Calculated properties

rev-vdW-DF2 gives a 2D slab of SnBiSbTe4 (R3m) (2 monolayers) (remark: doubtful) a CBM depth below vacuum of 4.53 eV.